SiC (P6<sub>3</sub>mc), Si-site Mg at the Si-core 90° partial (Shockley type, basal plane), 4H polytype, Burgers vector 1/3⟨1-100⟩, line along ⟨11-20⟩, glide plane (0001), core structure: glide set, with the double-period reconstruction, one defect per 12.3 Å of line by r²SCAN (remark: not checked against measurements) → +1/0 charge-state transition energy at the dislocation core, referenced to the bulk valence band edge 0.64 eV, 0/-2 charge-state transition energy at the dislocation core, referenced to the bulk valence band edge 1.45 eV, Fermi level above the bulk VBM at which the defect in the bulk changes between charge states +1 and 0 0.06 eV, Fermi level above the bulk VBM at which the defect in the bulk changes between charge states 0 and -1 0.43 eV, Fermi level above the bulk VBM at which the defect in the bulk changes between charge states -1 and -2 0.89 eV
GaAs (F-43m), Sn replacing Ga at the As-core Frank partial of vacancy type, 1/3⟨111⟩ partial dislocation, line along ⟨110⟩, fault in the (111) plane, core configuration of lowest energy found, periodic images of the defect 16.0 Å apart along the line by HSE06 on r2SCAN geometries (remark: not checked against measurements; includes the potential of a charged line, which depends on the cell) → +1/-1 charge-state transition energy at the dislocation core, referenced to the bulk valence band edge 0.92 eV
Si (Fd-3m), Ru_Si at a Lomer edge dislocation, Burgers vector 1/2⟨110⟩, line along ⟨110⟩, glide plane (001), core structure: 5/7 ring, one defect per 15.4 Å of line by r²SCAN (remark: not checked against measurements; the crystal between the cell's cores is strongly sheared) → 0/-1 charge-state transition energy at the dislocation core, referenced to the bulk valence band edge 0.51 eV